At the r²SCAN level, Bi substituting for Pt in L12 CrPt3 (Pm-3m) (1 in 24) (remark: doubtful) shows a net spin magnetic moment per cell of 25.83 μB.

According to WC, a neutral Si vacancy (site 4 of 5) in GeSi5 (P-6m2) (48-atom cell, Ge-rich) (remark: doubtful: it includes the strain energy of another functional's geometry) has a defect formation enthalpy ΔHf of 2.7 eV.

According to PET-OMat-S (machine-learned potential), a two-dimensional structure of TiMoSe4 (C2/m) (1-layer slab) (remark: doubtful: it includes the strain energy of another functional's geometry) has a formation energy of -0.8 eV atom⁻¹.

According to r²SCAN, an In-for-Ti substitution (InTi) in LiNbO3-type MgTiO3 (R3c) (1 in every 8 substituted) has a length of lattice vector a of 5.096 Å, a unit cell dimension c of 13.85 Å, an average nearest-neighbor distance at the 3-coordinate dopant site of 2.082 Å and an atomic volume change ΔΩ/Ω0 of 1.991 %.

At the HSE level, the (111) surface of Sc2Rh6B (Fm-3m) (18.3 Å film) shows a work function Φ of 4.4 eV.

According to r2SCAN-L, a neutral S interstitial in Pt4S5Te3 (Pm) (24-atom cell) has a D(E) averaged from about 0.4 eV below to about 0.4 eV above EF of 0.214 states/eV per atom.

According to LDA, MgZrSb2 (10-10) (P-3m1) (14.1 Å slab) has a work function Φ of 4.8 eV.

At the r2SCAN+SOC level, an In-for-Sn substitution (In_Sn) in V3Sn (P4/mmm) (1 in every 8 substituted) shows a D(E) averaged from about 0.4 eV below to about 0.4 eV above EF of 0.867 states/eV per atom.

According to GGA-PBEsol, a B-for-C substitution (BC) in Nb2CN (P63/mmc) (1 in every 8 substituted) has a substitution energy of 0.3 eV.

At the r2SCAN+SOC level, Ga2BP3 (Cm) (remark: doubtful: it includes the strain energy of another functional's geometry) shows a formation energy of -0.3 eV atom⁻¹.

At the GGA-PBEsol level, Hf2Nb2CN2 (0 1 0) (Imm2) (11.1 Å slab) shows a calculated bandgap of 0.0 eV.

At the HSE level, InVSe2 (11-20) (P-6m2) (4.9 Å slab) (remark: doubtful) shows an electron affinity of 4.8 eV.

According to HSE, the (10-10) surface of Co5Ni (P-62m) (7.4 Å film) (remark: doubtful: the run may have ended in a false, metastable or unconverged electronic or spin state) has a work function Φ of 4.4 eV.

According to r²SCAN, WTiO4 (1 1 0) (I41md) (9.5 Å slab) has a surface formation energy of 1.0 J m⁻².

At the HSE level, LaPt4Zn (F-43m) shows a D(E) averaged from about 0.4 eV below to about 0.4 eV above EF of 0.291 states/eV per atom.

At the r²SCAN level, Sc4Sb2PS (Cmmm) shows a B0 of 81 GPa.